Calculated properties

We ran harmonic transition-state theory on rev-vdW-DF2 on the surface reaction CH<sub>2</sub>CH(CH<sub>2</sub>)O_ads → CH<sub>2</sub>CHCH<sub>2</sub>_ads + O_ads on single-crystal Mo(111) (remark: this method missed its lab check on barriers) and found that its log10 k<sub>f</sub>(200 °C) in s⁻¹ is 9.6, its log10 k<sub>f</sub>(300 °C) in s⁻¹ is 10.3, its log10 k<sub>f</sub>(400 °C) in s⁻¹ is 10.8 and its log10 of the reverse rate constant in s⁻¹ at 300 °C, per site at unit coverages is -1.4.

We ran rev-vdW-DF2 on the band of the bend of SiH bonded to two Ge (the higher in wavenumber of 2 such; one mode per cell) at the reacting site after the step H* + H* → H2(g) (with both atoms from the first of two neighbouring top atoms that aren't dimerised (SiH-H and SiH-H); each site atom also has an outer H) on H-covered Ge(001)-2×1, with its top layer of Si (2.6 nm² cell) (remark: not checked against measurements; the product may have lower forms) and found that its surface-normal component of the infrared intensity per cell is 0.0 km/mol.

When an O atom (bonded to 2 Ga and 2 Zn; 3.28 Å from the defect) at an O vacancy (charge 0; the missing O was bonded to 1 Ga and 3 Zn; nearest metals Ga at 1.6 Å, Zn at 1.7 Å, Zn at 2.5 Å, Zn at 2.6 Å and Zn at 3.7 Å) in low-density amorphous InGaZnO<sub>4</sub> (5.24 g/cm³) is calculated with r2SCAN (remark: not checked against measurements; a learned potential made the glass; with the core hole its sign may differ), the O 1s BE shift (initial state only) vs. mean O BE of the defect-free film is 0.11 eV and the initial-state oxygen 1s core-electron binding energy minus that of the same atom without the defect is -0.37 eV.

When the gas-phase reaction Si(CH3)3(OCH3) + cyclo[OSiH2OSiH2] → Si(CH3)3(OSiH2OSiH2OCH3) (second reactant: a molecular model of a siloxane ring of two Si; surface modeled: silica) is calculated with PW6B95-D3(BJ)//ωB97X-D3(BJ) (remark: not checked against measurements), the Δ<sub>r</sub>H(298 K) is -151.9 kJ mol⁻¹.

We ran PBEsol ΔSCF on r2SCAN+rVV10 geometries on an F atom (bonded to Si of the surface) of reacted HF (split into F (on Si) and H (on N)) on bare β-Si3N4(0001) (coverage 0.67 per nm²) (remark: not checked against measurements; the surface is metastable, as it has a lower form; other products may be lower) and found that its F 1s core-level shift with respect to H-bound F in gaseous HF is -2.69 eV.

When an extra Sn atom in amorphous AlN (charge +1, Fermi level at mid-gap, mean over cells' lowest sites) is calculated with DD-PBE0 on r2SCAN geometries (remark: not checked against measurements; a learned potential made the glass; the glass settled further in some cells), the incorporation energy relative to an isolated Sn atom is -0.67 eV.

We ran rev-vdW-DF2 on atomic H adsorbed on Si-terminated tetragonal MoSi2(112) precovered with 9.7 N per nm² (1.24 nm² cell) (remark: this method missed its lab check on clean surfaces; the surface itself rearranges; the layer rearranges into a lower form than its reference; may include a further rebuilding of the surface) and found that its energy of formation from H<sub>2</sub>(g) is -0.68 eV and its E<sub>ads</sub> − E<sub>ads</sub>(clean surface), positive if weaker is -0.16 eV.

We ran PBE0-D3(BJ)//ωB97X-D3(BJ) on the gas-phase dissociation RhOCl → RhO + Cl (remark: not checked against measurements) and found that its energy required to break the bond at T = 0 K is 3.27 eV.